Q: What does HSE06+D3 give for ZnHg₂Te₃ (space group Cc, No. 9)?
A: The atomic volume is 31.3 Å3/atom.

Task: estimate the r2SCAN result for Hf₅C₄O (space group C2/m, No. 12).
Answer: atomic volume 12.4 Å3/atom

Task: estimate the r²SCAN+U result for FeCrP₂O₈ (space group P2₁/m, No. 11).
Answer: calculated band gap E_g 2.17 eV

Q: What does r²SCAN+rVV10 give for As₂SeS₂(011̄5) surface (space group R3̄m, No. 166) (remark: perhaps lowered by a distortion)?
A: The surface energy is 0.23 J/m².